Computed values

Crystal & Symmetry & Case & Method & Remark & Highest spin moment of any atom [μ_B] \\
\hline
In2CoSc3 & P4/mmm & at 15 GPa & TASK & doubtful & 1.126 \\
VAg3 & P63/mmc & - & DFT-HSE06 & - & 2.903 \\